## Y6Ge2AsS3 (C2/m)
DFT-r2SCAN results
unscreened plasma frequency: 3.22 eV
root mean square (RMS) electron velocity on the Fermi surface: 7.33 ×10⁵ m/s
λ × ρ_0: 35.7 ×10⁻¹⁶ Ω m²
minimum plasma energy ħω_p: 2.77 eV
highest plasma frequency ω_p in any direction: 3.52 eV
ρλ product along the best axis: 30.9 ×10⁻¹⁶ Ω m²